Computed values

We ran DFT (PBEsol) on Ni3Fe2Mn(101) surface (space group P4/mmm, #123) (7.2 Å thick film) (remark: doubtful) and found that its mean distance to the nearest neighbour is 2.413 Å, its distance between the film's outermost nuclei is 6.235 Å and its shortest distance between two atoms is 2.352 Å.